Cd$_2$Si$_2$As$_3$P in C2 by DFT-PBEsol -> formation energy -0.13 eV/atom